Computed values

* a regular O atom near the interface of amorphous Al2O3 on β-Ga2O3(-201), 1.0 Å into the amorphous Al2O3 from interface 2, total charge +1, reaction: O-H → H on another O, sought towards the channel's middle: HISS + transition-state theory with a kT/h prefactor (remark: one path at one site in one model; not checked against measurements) log10 of the zero-point-corrected forward rate per second (at 125 °C) 3.5, log10 of the zero-point-corrected forward rate per second (at 400 °C) 7.6, log10 of the zero-point-corrected reverse rate per second (at 125 °C) 6.9, log10 of the zero-point-corrected reverse rate per second (at 400 °C) 9.6
* amorphous HfF4, reaction HfH2* + 2 F* → Hf vacancy + HfH2F2(g) at a top Hf atom (originally bonded to 6 F), 1.39 nm² cell: rev-vdW-DF2//r²SCAN+rVV10 (remark: not checked against measurements; one site of one small amorphous model) desorption energy of the etch product 2.69 eV
* Si$_{2}$CN$_{4}$ (space group Aea2, No. 41), S-on-N substitution (SN), on the 8b site with 1 C neighbours at a mean 1.21 Å: r²SCAN with HSE06 band edges (remark: the host's gap may be too narrow; this method missed its lab check) transition level above valence band (+1/0) 2.63 eV, transition level below conduction band (+1/0) 3.14 eV, transition level above valence band (0/-1) 3.71 eV, transition level below conduction band (0/-1) 2.06 eV
* O-vacancy defect with NH added, near the a-HfO$_{2}$/a-In$_{2}$O$_{3}$ heterointerface, 5.4 Å into the amorphous HfO2 from interface 1: HISS (remark: one site in one model; a metastable level in HSE06; the same calculation in HSE06 missed its lab check) transition level above valence band of amorphous In2O3 (+1/0) 1.58 eV
* alpha-GaN, K-on-Ga substitution (KGa), charge -2, no free-carrier scattering, 1e20 defects/cm³: HSE06 (partly with r²SCAN force constants) + T-matrix and Boltzmann transport (remark: the same calculation in r2SCAN missed its lab check on dopants that give free carriers) mean phonon-defect scattering rate from the mass change alone (1 THz) 0.0082 ns⁻¹, mean phonon-defect scattering rate from the mass change alone (1.5 THz) 0.041 ns⁻¹, mean phonon-defect scattering rate from the mass change alone (2 THz) 0.13 ns⁻¹, mean phonon-defect scattering rate from the mass change alone (3 THz) 0.69 ns⁻¹, mean phonon-defect scattering rate from the mass change alone (4 THz) 2.7 ns⁻¹, mean phonon-defect scattering rate from the mass change alone (6 THz) 23 ns⁻¹
* gas-phase dissociative ionization e⁻ + SiMe3(CH2Ph) → SiMe2(CH2Ph) + CH3⁺ + 2 e⁻: ωB97M-V//ωB97X-D3(BJ) (remark: not checked against measurements) thermochemical threshold energy at 0 K 13.75 eV
* first transition state in the aqueous cleavage of the Si-O bond of Si(CH3)2(OH)-OSiH3 (a cluster model of a low-k organosilicate) by HF, 3 further explicit waters, etchant at 1 mol/L, associative path; at this point: Si-F forms and 3 H transfers: B3LYP-D4/C-PCM Si-O distance (bond to the leaving group) 1.736 Å, magnitude of the imaginary frequency 521 cm-1, Si-F distance (forming bond) 2.096 Å, angle between the forming bond and the bond to the leaving group 172 degrees
* hydroxylated α-cristobalite SiO$_{2}$(101) (single silanols, 4.9 OH/nm²), N atom (in C10H18HfNO; bonded to 2 C and Hf) of the adsorbed product of the step O-Hf(C5H5)(NMe2)2* + iPrOH → O-Hf(C5H5)(NMe2)(OiPr)* + HNMe2 (earlier: HfCp(NMe2)3 binds at O-H and loses NMe2 as HNMe2), coverage 0.61 per nm²: PBEsol ΔSCF on r²SCAN+rVV10 geometries (remark: not checked against measurements; the product may have lower forms) core-level N 1s binding-energy shift (relative to N bonded to 2 C and Hf in gaseous HfCp(NMe2)3) 0.16 eV
* one germanium atom incorporated on the ruthenium sublattice of RuAl at 4.3 Å below the aluminum-terminated (100) face: rev-vdW-DF2 height of Ge above the clean surface's top atoms -4.32 Å, displacement of Ge from the lattice site 0.02 Å, distance from Ge to the nearest Al 2.71 Å, distance from Ge to the nearest Ru 2.87 Å, Bader charge of Ge -0.76 e, largest displacement of a host atom 0.16 Å
* dissociation of adsorbed MoO(OH)Br$_{2}$ into adsorbed MoO$_{2}$Br$_{2}$ and H on Mo(321): r²SCAN+rVV10//rev-vdW-DF2 (remark: this method puts whole depositions too far uphill) reaction energy (each species adsorbed separately) -1.13 eV
* monoclinic HfO$_{2}$ (space group P2$_{1}$/c, No. 14), native O interstitial (O$_{i}$), charge 0, on the O site with 3 Hf at 2.04 to 2.14 Å, atom: O with 1 O at 1.49 Å and 3 Hf at 2.18 to 2.46 Å, part of the defect: r²SCAN ΔSCF (remark: such values missed their lab check) core-level O 1s binding-energy shift (relative to the mean over O's sites in the perfect crystal) 2.15 eV, initial-state part of the O 1s shift (relative to the mean over O's sites in the perfect crystal) 2.23 eV, final-state (screening) part of the O 1s shift (relative to the mean over O's sites in the perfect crystal) -0.08 eV
* clean Si(001)-2×1 whose outermost atomic layer is Sb, reaction Te (adatom) + Sb (top layer) → Te (top layer) + Sb (adatom) (incorporation of an adatom), 2.36 nm² cell: RPBE//r²SCAN+rVV10 (remark: not checked against measurements) incorporation energy (negative if favourable) 0.64 eV
* coherently strained Re on Ir(110), 1 monolayer: r²SCAN+rVV10 work function 4.46 eV, shortest distance from the first layer to substrate Ir 2.57 Å, Bader charge per atom of the first layer 0.43 e, magnitude of the top layer's Hirshfeld spin moment per atom 0.00 μB, top layer's d-band centre relative to the Fermi level -1.17 eV
* bare Ru(0001), HfCl4 adsorbed on a full inhibitor layer of 1,2,4-triazole (bound by triazole → C2H3N3*; 3.8 per nm²), less one molecule per cell,, 1.57 nm² cell: r²SCAN+rVV10 shortest distance from the molecule's Cl to the surface's Ru 2.44 Å, shortest distance from the molecule's Hf to an inhibitor's N 2.07 Å, height of the precursor's Hf above the undisturbed layer's top heavy atom 0.3 Å, net Bader charge of the adsorbed molecule -0.18 e
* Ru(0001) (bare) versus SiOCH, represented by methylated amorphous SiO$_{2}$ with 2.8 Si–CH$_{3}$ and 1.4 OH per nm², initial uptake of bis(ethylcyclopentadienyl)ruthenium after the inhibitor diethyl disulfide (100 Pa; a full layer wherever it stays), precursor at 10 Pa: transition-state theory on r²SCAN+rVV10 (no better than guessing on published processes) (remark: this method missed its lab check on sticking probabilities; first steps on ideal surfaces, not a film's selectivity; one patch of a glass that a learned potential made; the limits are for a further step that takes 1 s or no time; the slab may have a lower form; this approach missed its lab check on selectivity; uptake on Ru(0001) is rough; uptake on SiOCH may be too high) lower limit of log10 of the uptake rate on Ru(0001) over that on SiOCH (150 °C) 11.8, upper limit of log10 of the uptake rate on Ru(0001) over that on SiOCH (150 °C) 15.7
* InGaZnO$_{4}$ in the amorphous phase, O atom (bonded to 1 In, 1 Ga and 2 Zn; 2.76 Å from the defect) at an O vacancy (charge +2; the missing O was bonded to 1 In, 2 Ga and 1 Zn; nearest metals In at 2.3 Å, Zn at 2.3 Å, Ga at 2.4 Å, Ga at 2.7 Å and Ga at 2.9 Å): LAK on r²SCAN geometries (remark: such values missed their lab check; a learned potential made the glass; includes a lasting rearrangement of the glass) quadrupole coupling C_Q of ¹⁷O 1.42 MHz
* dissociation of adsorbed SiH$_{2}$N(CH$_{3}$)$_{2}$ into SiHN(CH$_{3}$)$_{2}$* and H* on Si-terminated NiSi$_{2}$(111): optB88-vdW//rev-vdW-DF2 (remark: the same calculation in rev-vdW-DF2 missed its lab check) activation barrier from the adsorbed reactant 0.71 eV
* amorphous In-Ga-Zn oxide (In:Ga:Zn = 1:3:6), O atom (of a hydroxyl; neighbours Ga at 1.99 Å (which has 4 O), Zn at 2.03 Å (4 O), Zn at 2.15 Å (4 O); H at 0.969 Å; 0.97 Å from the defect) at interstitial H (charge +1; as a hydroxyl; nearest metals Ga at 2.4 Å, Zn at 2.4 Å, Zn at 2.6 Å, Ga at 3.2 Å and Zn at 3.4 Å), 1 eV broadening, energy scale calibrated to ZnO's measured peak: r²SCAN with a full core hole (remark: not checked against measurements; a learned potential made the glass) peak cross-section of the O K-edge absorption (1st of 3 peaks) 1.33 Mb, peak cross-section of the O K-edge absorption (2nd of 3 peaks) 1.10 Mb, peak cross-section of the O K-edge absorption (3rd of 3 peaks) 0.51 Mb
* gaseous Pd(OAc)⁻, singlet, rearranged, anion of: (acetato)palladium: ωB97X-D3(BJ) Hirshfeld charge on the Pd atom -0.10 e
* Er-doped rutile TiO$_{2}$ with 2 Er replacing Ti and 1 O vacancy per 16 formula units, lowest arrangement found, stress-free, space group P1, the ideal rutile cell's axes a ≤ b: DFT (LDA) (remark: not checked against measurements; the rutile cell can't hold a distortion that may lower it; the cell is polar, so this may be a frozen ferroelectric's response; undoped rutile TiO2 comes out much too soft; includes local shifts around the defects) ionic polarization from formal charges 9.7 μC/cm²
* Pca2₁ Hf$_{0.5}$Zr$_{0.5}$O$_{2}$ with 12.5% Nb on cation sites and 6.25% N on anion sites, stress-free, one quasi-random Hf14Zr14Nb4O60N4 cell, single domain, axis 1 the long one and 3 along the polarization as counted from fluorite: hybrid DFT (HSE06) (remark: not checked against measurements) piezoelectric constant d33 -1.0 pm/V, piezoelectric constant d31 -6.1 pm/V, piezoelectric constant d32 -2.3 pm/V, piezoelectric constant d15 -5.5 pm/V, piezoelectric constant d24 7.6 pm/V, piezoelectric constant d33,f of a clamped film (along c) -3.18 pm/V
* the aqueous cleavage of the In-O bond of In(OH)F(H2O)-OIn(OH)2(H2O) (a cluster model of In2O3) by water, 3 further explicit waters, in pure water, hydrolysis: r²SCAN-D4/SMD//B3LYP-D4 (remark: this method missed its lab check; includes the metal's uptake of water; the metal may hold too few waters; forms with a further bridge, which can be much lower, were left out) Gibbs energy of the reactant complex relative to the separated reactants (25 °C) -59.0 kJ/mol, Gibbs energy of the transition state relative to the separated reactants (In-O breaks, 25 °C) -15.1 kJ/mol, Gibbs energy of the product complex relative to the separated reactants (25 °C) -25.4 kJ/mol
* Ga$_{2}$O$_{3}$ in the amorphous phase, O atom (bonded to 3 Ga; 2.66 Å from the defect) (the lower in shift of 2 such) at an O vacancy holding one H (charge +1; as H on metal; the missing O was bonded to 3 Ga; nearest metals Ga at 1.7 Å, Ga at 1.9 Å, Ga at 2.5 Å, Ga at 3.1 Å and Ga at 3.5 Å): DFT (r2SCAN) (remark: not checked against measurements; a learned potential made the glass; without the cell's charged background, about 0.2 eV higher per unit of positive charge; with the core hole its sign may differ) initial-state O 1s binding-energy shift (relative to its element's mean in the defect-free film) -0.44 eV, initial-state O 1s binding-energy shift (relative to the same atom without the defect) 0.21 eV
* zinc-blende GeSi (space group F$\bar{4}$3m, No. 216), Ag-on-Si substitution (AgSi): DD-RSH-CAM (remark: less sure for a partly filled d or f shell; a charge may not be stable) transition level above valence band (-1/-2) 0.97 eV, transition level below conduction band (-1/-2) 0.04 eV
* AlFI2 adsorbed on Al/Rh-terminated RhAl(110): rev-vdW-DF2 (remark: this method missed its lab check; a bond is so stretched that an adsorbate may be little more than its pieces; some starts fell apart, so it may be short-lived) adsorption energy (negative if bound) -3.14 eV, formation energy (against Al(s), HF(g), HI(g) and H2(g)) -6.18 eV
* gaseous ReF4, name: rhenium tetrafluoride: ωB97M-V//ωB97X-D3(BJ) (remark: a ground state's spin is unsure) Re 5d share of the extra electron's orbital in the relaxed anion 67 %, Re 6s share of the extra electron's orbital in the relaxed anion 32 %, root-mean-square radius of the extra electron's orbital in the relaxed anion 1.4 Å
* bare TiN(100) surface, tetrakis(dimethylamido)hafnium adsorbed on a full inhibitor layer of butylphosphonic acid (bound by BuPO3H2 → PC4H10O3* + ½ H2; 5.6 per nm²), less one molecule per cell,, 1.78 nm² cell: transition-state theory on optB88-vdW//r²SCAN+rVV10 (remark: not checked against measurements; with estimated vibrations) log10 of the rate constant of molecular desorption in s⁻¹ (150 °C) 10.8, log10 of the rate constant of molecular desorption in s⁻¹ (250 °C) 12.4
* non-crystalline Ga-Zn oxide of metal composition Ga:Zn = 1:5, Ga atom (neighbours O at 1.79, 1.84 and 1.85 Å; nearest metal Zn at 2.94 Å; 1.78 Å from the defect) with the most spin in its sphere at an O vacancy (charge +1; the missing O was bonded to 1 Ga and 2 Zn; nearest metals Ga at 1.8 Å, Zn at 1.9 Å, Zn at 2.0 Å, Zn at 3.2 Å and Ga at 3.2 Å): DFT (r2SCAN) (remark: a learned potential made the glass; this form is never the stable one in HSE06) net s spin on the atom (in its PAW sphere) 0.028 electrons, net p spin on the atom (in its PAW sphere) 0.053 electrons, net d spin on the atom (in its PAW sphere) 0.015 electrons
* MoI$_{4}$ on Si-terminated Mo$_{5}$Si$_{3}$(110): detailed balance with unit sticking on RPBE//rev-vdW-DF2 (remark: the same calculation in rev-vdW-DF2 missed its lab check on binding energies; some starts fell apart, so it may be short-lived) log10 of the desorption rate constant in s⁻¹ (200 °C) 1.1, log10 of the desorption rate constant in s⁻¹ (300 °C) 4.1, log10 of the desorption rate constant in s⁻¹ (400 °C) 6.2
* an isolated pair of neutral S and Pb atoms, lowest electronic state found, spin-unrestricted: scalar-relativistic r²SCAN net number of unpaired spins (0.7 Å apart) 0.00, net number of unpaired spins (0.8 Å apart) 0.00, net number of unpaired spins (0.9 Å apart) 0.00, net number of unpaired spins (1 Å apart) 0.00, net number of unpaired spins (1.1 Å apart) 0.00, net number of unpaired spins (1.2 Å apart) 0.00
* model of the nitrided Si(001)–SiO$_{2}$ interface, N atom (bonded to 3 Si at 1.72 to 1.80 Å; 0.4 Å into the amorphous SiO2 from the interface) in a stack: PBEsol ΔSCF on HSE06 geometries (remark: atoms' shifts narrowly missed their lab check; one small model of the interface) core-level N 1s binding energy (from the valence band maximum of Si, calibrated to one measured line) 397.93 eV
* bare Si(100), with buckled dimers (p(2×2)), surface Si atom (bonded to 3 Si, and to Si of the adsorbate; 0.3 Å below the adsorbate-free surface's top heavy atom) beside reacted Si2Cl6 (split into Cl5Si2 (on Si) and Cl (on Si)), coverage 0.85 per nm²: r²SCAN ΔSCF on r²SCAN+rVV10 geometries (remark: its lab check passed, but had no case like this; other products may be lower) core-level Si 2p3/2 binding energy (from the vacuum level of the adsorbate-free surface, calibrated to one measured line) 104.53 eV, core-level Si 2p3/2 binding-energy shift (relative to the substrate's own line) 0.28 eV, initial-state part of the Si 2p3/2 shift (relative to the substrate's own line) 0.22 eV, final-state (screening) part of the Si 2p3/2 shift (relative to the substrate's own line) 0.06 eV